Ba2O6SnTi (Fm-3m, cubic) by GGA-PBE -> volume 13.9 Å³ per atom
CGe4Si6Sn (Cm, monoclinic) by GFN1-xTB (tight binding) -> volume 21.1 Å³ per atom